Calculated properties

r2SCAN+rVV10 predicts that the band of the skeletal bend at CH bonded to two C and Hf (mixed with the bend of CH bonded to two C and Hf; skeletal bend at Hf bonded to five C, two N and O; the higher in wavenumber of 2 such; 2 modes per cell) at the reacting site after the step O-H* + HfCp(NMe2)3 → O-Hf(C5H5)(NMe2)2* + HNMe2 on hydroxylated (101) face of α-cristobalite SiO2 with 4.9 OH nm⁻² present as single silanols (1.6 nm² supercell) (remark: not checked against measurements; the product may have lower forms) has a per-cell infrared absorption intensity for light polarized normal to the surface of 0.6 km/mol.
r2SCAN+rVV10 predicts that the band of the bend of SiH bonded to three Si (4 modes per cell) at the reacting site before the step SiH3* → SiH* + H2(g) (at two bonded surface atoms (Si-SiH3 and Si-H)) on otherwise hydrogen-covered silicon (110) face (1.3 nm² supercell) (remark: not checked against measurements; this method's intensities are noisy on Si and Ge, and weak ones by twofold or more) has a per-cell infrared absorption intensity for light polarized normal to the surface of 1.9 km/mol.